Computed values

crystal & symmetry & case & experiment & functional & remark & result \\
\hline
(100)-oriented NbNaKOF₅ surface & P4/nmm & 8.9 Å slab & - & hybrid DFT (HSE06) & - & ionization potential (IP) 9.24 eV \\
GaInTe₅ & Cmc2₁ & - & - & rev-vdW-DF2 & - & V/N 33.3 Å³ per atom \\
SmPdP & P63/mmc & Cu substituting for Pd, 1 in 8 & - & DFT (PBEsol) & - & lattice constant a 4.120 angstrom; c-axis length 7.913 angstrom; average bond length at the dopant site (3 nearest neighbors) 2.303 angstrom; change in average atomic volume -0.668 % \\
Al₂GaIn₃P₆ & Pm & neutral antisite Ga on the Al sublattice (GaAl) (site 1 of 2), 24-atom supercell & - & DFT (r2SCAN) & - & computed width of the largest electronic gap close to EF 1.793 eV; computed energy gap between occupied and unoccupied states 1.793 eV \\
CuBi & Pmma & sheet, 2 layers & bulk CuBi (NiAs type, P63/mmc): band gap = 0 eV (a metal, no gap) & DFT (LDA) & - & computed band gap 0.00 eV \\
GaTa₄P & P4/mcc & Al on the Ga site (AlGa), substituted fraction x = 1/4 & - & SOGGA & - & density of states within about 0.4 eV of the Fermi energy 0.540 states/eV per atom \\
Gd₄RbCs₃Se₈ & R3̄m & - & - & DFT (r2SCAN) & - & B0 37 GPa \\
Mg₃K₂SiP₄ & C2 & Ag on the Mg site (AgMg) (site 1 of 3), substituted fraction x = 1/9 & - & PET-MAD-S 1.6+D3(BJ) (machine-learned potential) & - & substitutional energy 2.15 eV \\
WMo3Se5Te3 & Pm & neutral Se interstitial, 24-atom cell & - & rVV10 & doubtful: the cell, or its vacuum, may be too small for this result & computed width of the largest electronic gap close to EF 0.287 eV; computed energy gap between occupied and unoccupied states 0.287 eV \\
FeNa₆S₄ & P6₃mc & Bi on the Fe site (BiFe), substituted fraction x = 1/4 & - & SOGGA & - & density of states within about 0.4 eV of the Fermi energy 0.271 states/eV per atom; spin polarization P close to the Fermi level -85.92 %; total magnetic moment per cell 11.02 μ_B; largest local spin magnetic moment μ_spin 3.059 μ_B \\
AuAg₃Pd₂₀ & I4/mmm & - & - & EAM (force field) & - & V/N 15.1 Å³ per atom \\
pyrochlore calcium pyroniobate & - & Mo on the Nb site (MoNb), substituted fraction x = 1/8 & - & r²SCAN+D3(BJ)-ATM & doubtful: it includes the strain energy of another functional's geometry & substitutional energy 3.35 eV \\